Calculated properties

Al6Mn6Tm [Imm2] by r²SCAN -> mass density 5.47 g/cm³, decomposition energy ΔE_d (compound minus competing phases) 36 meV atom⁻¹, density of states at the Fermi energy 0.47 per eV per atom
HoPtSb [F-43m] by r2SCAN+rVV10 -> mass density 11.54 g/cm³, decomposition energy ΔE_d (compound minus competing phases) -183 meV atom⁻¹
Sb3Se6Y [P21/m] by r2SCAN+rVV10 -> mass density 5.40 g/cm³, decomposition energy ΔE_d (compound minus competing phases) 28 meV atom⁻¹, crystal binding energy relative to isolated atoms 3.63 eV per atom
wurtzite MgS [P63mc] by PBEsol -> mass density 2.08 g/cm³, decomposition energy ΔE_d (compound minus competing phases) 69 meV atom⁻¹ [expt.: MgS (Fm-3m): density 2.68 g/cm³ (pycnometry)]
Tl2O3 [R-3c] by HSE06 -> mass density 10.70 g/cm³, decomposition energy ΔE_d (compound minus competing phases) 30 meV atom⁻¹ [expt.: Tl2O3 (Ia-3): density 10.2 g/cm³]
Mn2Ni [Immm] by r²SCAN -> mass density 7.14 g/cm³, crystal binding energy relative to isolated atoms 3.90 eV per atom, density of states at the Fermi energy 0.534 per eV per atom
Co3Fe2 [I4/mmm] by r²SCAN -> mass density 8.48 g/cm³, decomposition energy ΔE_d (compound minus competing phases) 0 meV atom⁻¹, crystal binding energy relative to isolated atoms 4.88 eV per atom, density of states at the Fermi energy 0.42 per eV per atom
CsErO2 [P63/mmc] by r²SCAN -> mass density 7.67 g/cm³, decomposition energy ΔE_d (compound minus competing phases) -21 meV atom⁻¹
CuInMg2S4 [Pmn21] by r2SCAN+rVV10 -> mass density 3.39 g/cm³, decomposition energy ΔE_d (compound minus competing phases) 44 meV atom⁻¹, crystal binding energy relative to isolated atoms 3.96 eV per atom
Ge4Mn4Zr3 [Immm] by r²SCAN -> mass density 7.10 g/cm³, decomposition energy ΔE_d (compound minus competing phases) 42 meV atom⁻¹, crystal binding energy relative to isolated atoms 4.71 eV per atom, density of states at the Fermi energy 0.46 per eV per atom
ZrTe4 [P21/m] by r²SCAN -> mass density 5.58 g/cm³, decomposition energy ΔE_d (compound minus competing phases) 13 meV atom⁻¹, crystal binding energy relative to isolated atoms 3.62 eV per atom
Ba2Se4Th [Pbam] by r2SCAN+rVV10 -> mass density 5.76 g/cm³, decomposition energy ΔE_d (compound minus competing phases) 19 meV atom⁻¹, crystal binding energy relative to isolated atoms 5.35 eV per atom
Fe4CoGa [P4/mmm] by r²SCAN -> mass density 8.17 g/cm³, decomposition energy ΔE_d (compound minus competing phases) 80 meV atom⁻¹, crystal binding energy relative to isolated atoms 4.45 eV per atom, density of states at the Fermi energy 0.54 per eV per atom
ScGeTe4 [Cmc21] by r2SCAN+rVV10 -> mass density 5.85 g/cm³, decomposition energy ΔE_d (compound minus competing phases) 52 meV atom⁻¹, crystal binding energy relative to isolated atoms 3.62 eV per atom, density of states at the Fermi energy 0.29 per eV per atom
Y3AlO [Pm-3m] by r²SCAN -> mass density 4.89 g/cm³, decomposition energy ΔE_d (compound minus competing phases) 13 meV atom⁻¹, density of states at the Fermi energy 0.57 per eV per atom
Cd3Mg2Se5 [Cmc21] by r²SCAN -> mass density 4.66 g/cm³, decomposition energy ΔE_d (compound minus competing phases) 2 meV atom⁻¹, crystal binding energy relative to isolated atoms 2.97 eV per atom
CCl8Sc5 [C2/m] by r²SCAN -> mass density 2.94 g/cm³, decomposition energy ΔE_d (compound minus competing phases) 5 meV atom⁻¹, crystal binding energy relative to isolated atoms 4.83 eV per atom, density of states at the Fermi energy 0.31 per eV per atom
Ga3Te [R-3m] by PBEsol -> mass density 6.40 g/cm³, decomposition energy ΔE_d (compound minus competing phases) 122 meV atom⁻¹, density of states at the Fermi energy 0.39 per eV per atom
Ag11Sr3 [Immm] by r²SCAN -> mass density 7.58 g/cm³, decomposition energy ΔE_d (compound minus competing phases) 22 meV atom⁻¹, crystal binding energy relative to isolated atoms 2.83 eV per atom, density of states at the Fermi energy 0.30 per eV per atom
Nd2Rh4Sn3 [Cmce] by r²SCAN -> mass density 9.66 g/cm³, decomposition energy ΔE_d (compound minus competing phases) -23 meV atom⁻¹, density of states at the Fermi energy 0.55 per eV per atom
P2Se3 [P21/c] by r2SCAN+rVV10 -> mass density 3.93 g/cm³, decomposition energy ΔE_d (compound minus competing phases) -2 meV atom⁻¹, crystal binding energy relative to isolated atoms 3.11 eV per atom
GaHo4Se3 [Pm-3m] by r2SCAN+rVV10 -> mass density 8.60 g/cm³, decomposition energy ΔE_d (compound minus competing phases) 3 meV atom⁻¹, density of states at the Fermi energy 0.25 per eV per atom
AgCd2AlTe4 [I-42m] by r2SCAN+rVV10 -> mass density 5.58 g/cm³, decomposition energy ΔE_d (compound minus competing phases) 1 meV atom⁻¹, crystal binding energy relative to isolated atoms 2.91 eV per atom
cubic ClKO4 [F-43m] by r2SCAN+rVV10 -> mass density 2.30 g/cm³, decomposition energy ΔE_d (compound minus competing phases) 75 meV atom⁻¹, crystal binding energy relative to isolated atoms 3.00 eV per atom [expt.: density 2.177 g/cm³ (cubic, 613 K, X-ray density, X-ray powder diffraction)]